formula, space group, method, Cd₃ZnTe₄–Mg₃ZnTe₄ mixing energy (Pmm2 endmembers as reference) [meV per atom]
MgCd2ZnTe4, Pmm2, PBEsol+U, 0.214